Calculated properties

r²SCAN+rVV10 gives a (111) slab of PoYb (space group Fm-3m, #225) (half a layer of Po termination above Yb) a work function φ of 4.33 eV.

r2SCAN predicts that a (110) slab of cubic double perovskite Ba2CaO6Os (2 O termination above Ba2CaOsO2) has a work function φ of 3.60 eV.

r2SCAN gives a (100) slab of Hf3Si2 (space group P4/mbm, #127) (Si termination above Hf) a work function φ of 4.11 eV.

r2SCAN predicts that the (100) surface of MoSi (space group P4/nmm) (ending in MoSi over MoSi) has a work function φ of 4.12 eV.

r2SCAN gives a (110) slab of Ir3Sn7 (space group Im-3m, #229) (Sn termination above Ir) a work function φ of 4.53 eV.

r2SCAN predicts that the (011) surface of Sc5As4Se (space group Immm) (ending in Se over Sc) has a work function φ of 4.72 eV.

r2SCAN predicts that a (10-10) slab of AuGa5Sc3 (space group P-62m, #189) (half a layer of ScAuGa termination above Ga) has a work function φ of 4.07 eV.

r2SCAN predicts that a (01-12) slab of Chevrel-phase LaMo6Se8 (half a layer of Se termination above Mo) has a work function φ of 5.01 eV.

r2SCAN gives the (10-11) surface of HfNbC2 (space group R-3m) (ending in half a plane of Nb over C) a work function φ of 2.71 eV.

r2SCAN predicts that a (110) slab of BiNi2Y5 (space group I4/mcm, #140) (Y2Bi2 termination above 2 Y) has a work function φ of 3.20 eV.

r2SCAN gives a (001) slab of GaO5SrTe (space group C2/c, #15) (O termination above SrGaO) a work function φ of 4.05 eV.

r2SCAN predicts that the (110) surface of Sc2Pd2In (space group P4/mbm) (ending in half a plane of In over Sc) has a work function φ of 4.06 eV.